DFT (LDA) predicts that Re substituting for Si in Ta2Si (I4/mcm) (1 in 8) (remark: doubtful: it includes the strain energy of another functional's geometry) has a ΔE_sub of 2.16 eV.
DFT-PBEsol predicts that a substitutional Re impurity at the Mn site in Al4MnPd3 (P4/mmm) (substitution level 1/4) has a ΔE_sub of 0.22 eV.